{"compound": "Co3NiSi8", "space_group": "Pm-3m", "method": "r2SCAN", "mean coefficient of linear thermal expansion at 100 K [ppm/°C]": 2.7, "mean coefficient of linear thermal expansion at 200 K [ppm/°C]": 6.6, "mean coefficient of linear thermal expansion at room temperature [ppm/°C]": 8.1, "mean coefficient of linear thermal expansion at 400 K [ppm/°C]": 8.8, "mean coefficient of linear thermal expansion at 500 K [ppm/°C]": 9.2, "mean coefficient of linear thermal expansion at 700 K [ppm/°C]": 9.5}
{"compound": "CuBS2", "space_group": "I-42d", "method": "r2SCAN", "mean coefficient of linear thermal expansion at 100 K [ppm/°C]": 3.5, "mean coefficient of linear thermal expansion at 200 K [ppm/°C]": 6.8, "mean coefficient of linear thermal expansion at room temperature [ppm/°C]": 8.6, "mean coefficient of linear thermal expansion at 400 K [ppm/°C]": 9.5, "mean coefficient of linear thermal expansion at 500 K [ppm/°C]": 10.0, "mean coefficient of linear thermal expansion at 700 K [ppm/°C]": 10.4}
{"compound": "Al4C6Zr3", "space_group": "R-3m", "method": "r2SCAN", "mean coefficient of linear thermal expansion at 100 K [ppm/°C]": 2.0, "mean coefficient of linear thermal expansion at 200 K [ppm/°C]": 4.4, "mean coefficient of linear thermal expansion at room temperature [ppm/°C]": 5.9, "mean coefficient of linear thermal expansion at 400 K [ppm/°C]": 6.7, "mean coefficient of linear thermal expansion at 500 K [ppm/°C]": 7.2, "mean coefficient of linear thermal expansion at 700 K [ppm/°C]": 7.7}
{"compound": "CeHf3O8", "space_group": "P1", "method": "r2SCAN", "mean coefficient of linear thermal expansion at 1000 K [ppm/°C]": 9.1, "mean coefficient of linear thermal expansion at 1300 K [ppm/°C]": 9.2}
{"compound": "CoGeY", "space_group": "Pnma", "method": "r2SCAN", "mean coefficient of linear thermal expansion at 1000 K [ppm/°C]": 12.8}
{"compound": "molybdenite (molybdenum disulfide)", "space_group": "P6_3/mmc", "method": "r²SCAN+rVV10", "mean coefficient of linear thermal expansion at 100 K [ppm/°C]": 3.6, "mean coefficient of linear thermal expansion at 200 K [ppm/°C]": 5.8, "mean coefficient of linear thermal expansion at room temperature [ppm/°C]": 6.7, "mean coefficient of linear thermal expansion at 400 K [ppm/°C]": 7.1, "mean coefficient of linear thermal expansion at 500 K [ppm/°C]": 7.3, "mean coefficient of linear thermal expansion at 700 K [ppm/°C]": 7.5, "experiment": "linear thermal expansion coefficient = 5.84 10⁻⁶/K (hexagonal, polycrystal, 300 to 810 K, pellet, 95% dense)"}
{"compound": "germanium disulfide", "space_group": "I-42d", "method": "r2SCAN", "mean coefficient of linear thermal expansion at 100 K [ppm/°C]": 7.7, "mean coefficient of linear thermal expansion at 200 K [ppm/°C]": 10.4, "mean coefficient of linear thermal expansion at room temperature [ppm/°C]": 11.5, "mean coefficient of linear thermal expansion at 400 K [ppm/°C]": 11.9, "mean coefficient of linear thermal expansion at 500 K [ppm/°C]": 12.2, "mean coefficient of linear thermal expansion at 700 K [ppm/°C]": 12.4, "experiment": "GeS2 (amorphous): linear thermal expansion coefficient = 12 10⁻⁶/K"}
{"compound": "brookite titanium dioxide", "method": "r2SCAN", "mean coefficient of linear thermal expansion at 100 K [ppm/°C]": 2.2, "mean coefficient of linear thermal expansion at 200 K [ppm/°C]": 4.7, "mean coefficient of linear thermal expansion at room temperature [ppm/°C]": 6.1, "mean coefficient of linear thermal expansion at 400 K [ppm/°C]": 6.9, "mean coefficient of linear thermal expansion at 500 K [ppm/°C]": 7.3, "mean coefficient of linear thermal expansion at 700 K [ppm/°C]": 7.7, "experiment": "linear thermal expansion coefficient = 11 10⁻⁶/K (brookite, polycrystal)"}
{"compound": "AgCuAl2Te4", "space_group": "I-4", "method": "r²SCAN+rVV10", "mean coefficient of linear thermal expansion at 1000 K [ppm/°C]": 8.6, "mean coefficient of linear thermal expansion at 1300 K [ppm/°C]": 8.6}
{"compound": "O8Ru3Ti", "space_group": "Immm", "method": "r2SCAN", "mean coefficient of linear thermal expansion at 1000 K [ppm/°C]": 6.7, "mean coefficient of linear thermal expansion at 1300 K [ppm/°C]": 6.8}
{"compound": "CuLa4O7", "space_group": "C2/m", "method": "r2SCAN", "mean coefficient of linear thermal expansion at 1000 K [ppm/°C]": 13.2}
{"compound": "Al7BN8", "space_group": "Cm", "method": "r2SCAN", "mean coefficient of linear thermal expansion at 200 K [ppm/°C]": 2.0, "mean coefficient of linear thermal expansion at room temperature [ppm/°C]": 3.6, "mean coefficient of linear thermal expansion at 400 K [ppm/°C]": 4.7, "mean coefficient of linear thermal expansion at 500 K [ppm/°C]": 5.3, "mean coefficient of linear thermal expansion at 700 K [ppm/°C]": 6.0, "mean coefficient of linear thermal expansion at 1000 K [ppm/°C]": 6.4}